Calculations on the etch step CHF3(g) → CHF2 (on 1 O and 1 Ti) + F (on 1 Ti) (CHF3 breaking its C-F bond) on bare rutile TiO2(110) (1.15 nm² cell) with RPBE//r2SCAN+rVV10 (remark: not checked against measurements; sensitive to the slab's thickness) yield an adsorption energy before reaction (negative if bound) of 0.21 eV and a ΔE_rxn (separated reactants → product) of -0.74 eV.

Calculations on the reaction TiCl4 → TiCl3* + Cl* (dissociative adsorption) on clean (110) surface of InP (1.47 nm² surface cell) with HSE06-D3(BJ)//r2SCAN+rVV10 (remark: not checked against measurements) yield an adsorption energy before reaction (negative if bound) of -1.51 eV and a reaction energy ΔE, separated reactants → product of -1.60 eV.

With RPBE//r2SCAN+rVV10, we obtain for the reaction H2O → OH* + H* (dissociative adsorption) on clean Si(100) with a buckled-dimer p(2×2) reconstruction (1.18 nm² supercell) (remark: not checked against measurements) a reactant adsorption energy (negative if bound) of -0.45 eV and a reaction energy from infinitely separated reactants to the product, best site found of -2.10 eV.

Calculations on the reaction InMe3 → InMe2* + Me* (dissociative adsorption) on Ru(0001) with O adatoms occupying one in four hcp hollows in a (2×2) array (1.01 nm² surface cell) with r2SCAN+rVV10 (remark: not checked against measurements) yield an adsorption energy before reaction (negative if bound) of -1.43 eV and a reaction energy ΔE, separated reactants → product of -1.80 eV.

Calculations on the reaction H2O(g) + Cl* → OH* + HCl(g) (exchange with a surface group; the molecule's H atom bonds to the surface group's Cl atom, and the rest of the molecule stays on the surface) at a surface In atom on H-terminated InN(0001) apart from the reaction site (θ_H = 0.75 ML, neighbouring In site occupied by H, cell area 1.30 nm²) with r2SCAN+rVV10 (remark: not checked against measurements) yield an adsorption energy before reaction (negative if bound) of -1.41 eV and a net reaction energy including product desorption, from separated reactants to separated products of 0.64 eV.

With r2SCAN+rVV10, we obtain for the etch step *Ga + *SbH2 + HBr(g) → *Ga-Br + SbH3(g) (HBr turning SbH2 into SbH3; once the site has reacted with 2 HBr) on adsorbate-free GaSb(110) (1.58 nm² surface cell) (remark: not checked against measurements) a reactant adsorption energy (negative if bound) of -0.53 eV, a reaction energy ΔE_r (free reactants → free products) of 0.57 eV, a ΔE_rxn (separated reactants → separated products, best site found) of -0.43 eV and a final-state energy relative to the separated reactants (products still adsorbed) of -0.19 eV.

With HSE06-D3(BJ)//r2SCAN+rVV10, we obtain for the ligand transfer F* + Zn(C2H5)2 → C2H5* + ZnF(C2H5), which hands C2H5 to a top Al atom (originally bonded to 4 F and 2 O) on AlOF (amorphous) (1.39 nm² surface cell) (remark: not checked against measurements; one site of one small amorphous model; the starting site has a lower form) an adsorption energy before reaction (negative if bound) of -0.74 eV, an E(adsorbed products) − E(separated reactants) of -0.13 eV and a ΔE (separated reactants → separated products, most stable surface structure found) of 0.96 eV.

Calculations on the etch step (*Ge)(*GeH)(*Si)Si(OH) + HBr(g) → (*Ge)(*Si)SiBr(OH) + *GeH2 (HBr breaking the Si-Ge dimer bond) on Si₀.₅Ge₀.₅(100) with each Si–Ge dimer capped by OH at Si and H at Ge, alternating sides along the row (scission of the 2.46 Å bond at the Si center initially coordinated by one O (1.66 Å), one Si (2.36 Å) and two Ge (2.40, 2.46 Å), 1.22 nm² cell) with r2SCAN+rVV10 (remark: not checked against measurements; one random arrangement of the alloy) yield a reactant adsorption energy (negative if bound) of -0.45 eV and a ΔE (separated reactants → product) of -1.11 eV.

With HSE06-D3(BJ)//r2SCAN+rVV10 with a ωB97M-V cluster correction, we obtain for the etch step (*Ge)SiHCl2 + H(g) → *Ge• + SiH2Cl2(g) (H• breaking the last Si-Ge back bond, from the Si side) on Ge(111) covered by 1 ML H (one per top Ge atom) (1.25 nm² surface cell) (remark: not checked against measurements) an adsorption energy before reaction (negative if bound) of 0.05 eV.

Calculations on the etch step *Zr + *NH2 + HCl(g) → *Zr-Cl + NH3(g) (HCl turning NH2 into NH3; once the site has reacted with 2 HCl) on adsorbate-free ZrN(100) (1.36 nm² surface cell) with r2SCAN+rVV10 (remark: not checked against measurements) yield an adsorption energy before reaction (negative if bound) of -0.88 eV, a reaction energy ΔE = E(separated products) − E(separated reactants) of -0.88 eV and an E(adsorbed products) − E(separated reactants) of -2.42 eV.

With RPBE//r2SCAN+rVV10, we obtain for the reaction O-AlMe2* + tBuOH → O-AlMe(OtBu)* + CH4 (co-reactant's ligand exchange; following O-H* + AlMe3 → O-AlMe2* + CH4; the grafted Al is bonded to one O and one OH of the surface) on SiO₂(101) (α-cristobalite, 4.9 single silanols/nm²) (1.63 nm² supercell) (remark: not checked against measurements) a reactant adsorption energy (negative if bound) of -0.29 eV, a reaction energy after byproduct desorption, relative to the separated reactants of -1.00 eV, an overall reaction energy at the most favourable site found (isolated reactants → isolated products) of -1.47 eV, an energy change on going from infinitely separated reactants to surface-bound products, before any desorb of -0.84 eV and an energy change on desorption of the product molecule (adsorbed → gas) of -0.16 eV.

With RPBE//r2SCAN+rVV10, we obtain for the ligand transfer F* + CH3OH → OCH3* + HF, which hands OCH3 to a top Ga atom (originally bonded to 3 F and 2 O) on surface-fluorinated β-Ga₂O₃(010), 11.6 F nm⁻² (1.37 nm² surface cell) (remark: not checked against measurements; the surface is metastable, as it has a lower form) an adsorption energy before reaction (negative if bound) of -0.93 eV, a reaction energy ΔE = E(separated products) − E(separated reactants) of 0.05 eV, an E(adsorbed products) − E(separated reactants) of -0.54 eV and an energy of the desorbed gaseous product relative to its adsorbed state of 0.59 eV.

Calculations on the reaction SiH4(g) → SiH3* + H* (dissociative adsorption) at the two atoms of one dimer (bare As and bare As) on c(4×4)β reconstruction of clean AlAs(001) (dimer at the middle position of its block, surface cell of 1.28 nm²) with RPBE//r2SCAN+rVV10 (remark: not checked against measurements) yield a reactant adsorption energy (negative if bound) of 0.16 eV.

Calculations on the etch step *GaCl2 + HCl(g) → *GaCl2-Cl + H (on 1 P), where Cl is shared with Ga (HCl splitting its H-Cl bond; once the site has reacted with 2 HCl) on adsorbate-free GaP(110) (1.25 nm² surface cell) with r2SCAN+rVV10 (remark: not checked against measurements) yield an adsorption energy before reaction (negative if bound) of -0.65 eV and a ΔE_rxn (separated reactants → product) of -0.94 eV.

Calculations on the reaction N-GaMe2* + N2H4 → N-GaMe(NHNH2)* + CH4 (co-reactant's ligand exchange; following N-H* + GaMe3 → N-GaMe2* + CH4; the grafted Ga is bonded to one N and one NH2 of the surface) on GaN(10-10) with every surface Ga capped by one NH₂ and every surface N by one H (0.99 nm² supercell) with r2SCAN+rVV10 (remark: not checked against measurements) yield a reactant adsorption energy (negative if bound) of -0.67 eV, a reaction energy after byproduct desorption, relative to the separated reactants of -0.81 eV, an energy change on going from infinitely separated reactants to surface-bound products, before any desorb of -1.02 eV and an energy change on desorption of the product molecule (adsorbed → gas) of 0.21 eV.

With RPBE//r2SCAN+rVV10, we obtain for the etch step CH3Cl(g) → CH3 (on 1 O) + Cl (on 1 Al), with the surface's O-Al and O-Al formed (CH3Cl breaking its C-Cl bond) on bare alpha-Al₂O₃(0001) (1.37 nm² surface cell) (remark: not checked against measurements) an adsorption energy before reaction (negative if bound) of -0.34 eV and a ΔE_rxn (separated reactants → product) of -1.02 eV.